First-principles data

According to GGA-PBE, a neutral N-site vacancy (next to 3 Cr and 3 Hf) in HfZrCrN$_3$ in P3m1, No. 156 (36 atoms/cell) has an average outward breathing displacement of the defect's nearest neighbours of 0.027 Å and a maximum displacement of a host atom from its unrelaxed position of 0.057 Å.

According to GGA-PBEsol, a neutral Cu-site vacancy in PtCu$_3$ in Pm-3m, No. 221 (32 atoms/cell) has an average outward breathing displacement of the defect's nearest neighbours of -0.024 Å and a maximum displacement of a host atom from its unrelaxed position of 0.036 Å.

At the PBE+D3(BJ) level, a neutral Mo-site vacancy (next to 3 S and 3 Se) in W$_2$Mo$_2$SSe$_7$ in P3m1, No. 156 (36 atoms/cell) shows an average outward breathing displacement of the defect's nearest neighbours of 0.024 Å and a maximum displacement of a host atom from its unrelaxed position of 0.168 Å.

According to r²SCAN, a neutral Be vacancy (site 3 of 3) in Be10HfZr in P6/mmm (36-atom cell) has an average outward breathing displacement of the defect's nearest neighbours of 0.014 Å and a maximum displacement of a host atom from its unrelaxed position of 0.065 Å.

At the GGA-PBE level, a neutral Ta antisite on the Nb site in Li$_2$TaNbO$_6$ in R3, No. 146 (40 atoms/cell) shows an average outward breathing displacement of the defect's nearest neighbours of 0.000 Å and a maximum displacement of a host atom from its unrelaxed position of 0.041 Å.

According to r²SCAN, a neutral Ti-site vacancy (site 2 of 2) in Hf$_2$Ti$_2$NbN$_5$ in R3m, No. 160 (40 atoms/cell) has an average outward breathing displacement of the defect's nearest neighbours of 0.068 Å and a maximum displacement of a host atom from its unrelaxed position of 0.155 Å.

At the PBE+D3(BJ) level, a neutral S antisite on the Se site (site 2 of 3) in Ga$_4$Se$_3$S in P3m1, No. 156 (32 atoms/cell) shows an average outward breathing displacement of the defect's nearest neighbours of -0.036 Å and a maximum displacement of a host atom from its unrelaxed position of 0.036 Å.

According to r²SCAN, a neutral Cu-site vacancy (next to 8 Al) in IrCu$_5$Al$_6$ in Pmmm, No. 47 (24 atoms/cell) has an average outward breathing displacement of the defect's nearest neighbours of -0.081 Å and a maximum displacement of a host atom from its unrelaxed position of 0.084 Å.